Calculated properties

The (100) surface of Na3Sn (I4/mmm) (7.2 Å film) was studied in r2SCAN+SOC, where its E_vac − EF equals 2.49 eV.